PET-OMat-S (machine-learned potential) gives Ta₃Si₄ in I4/mmm a lowest optical-branch frequency at the BZ center (negative for an imaginary mode) of 93.47 cm⁻¹.
rigid-ion Morse (force field) predicts that Ba₃SrZn₄O₈ in Pm has a volume per atom of 15.1 Å3/atom.
AM05 gives CaF2 in Fm-3m (+1.12% shear strain between [110] and [001]) an E_strain of 0.166 meV/atom and a shearing stress of 0.358 GPa.
PBEsol predicts that Cu₆Si₂N in Fm3̄m (remark: without LO-TO splitting) has a highest optical phonon frequency at Γ of 498 cm⁻¹.
r2SCAN+SOC predicts that In₃V₂NiSe₆ in P6̄2m has a net magnetic moment μ of 0.30 μ_B/atom.
HSE06 gives MgZn3Se3Te in P3m1 (+1% biaxial strain in the (11-20) plane) a length of lattice vector a of 4.178 Å, a lattice parameter c of 13.74 Å, a ρ_calc of 4.719 g/cc, an average nearest-neighbor distance ⟨dNN⟩ of 2.519 Å, a shortest Se–X distance (X in the first shell) of 2.483 Å and a maximum distance from Se to its first-shell neighbors of 2.609 Å.
HSE06 predicts that KBTiO₄ in I4̄ has a theoretical smallest direct gap of 5.904 eV.
r2SCAN gives Ba₂PtCuSb₂ in P6̄m2 a ρλ product along [001] of 1278 10⁻¹⁶ Ω m².
HSE06 predicts that PbMgZn₂Se₂Te₂ in Cm (remark: doubtful) has an effective mass of electrons of 0.58 m₀.
HSE06 predicts that KGaSe₂ in C2/c has a theoretical smallest direct gap of 3.427 eV.
PBEsol predicts that CsRbV₂N₄ in F4̄3m (+1% uniaxial strain along [110]) has an E_strain of 0.626 meV/atom and a tension-positive uniaxial stress of 1.146 GPa.
optB88-vdW gives MgCdIn in F4̄3m a theoretical energy band gap of 0.00 eV.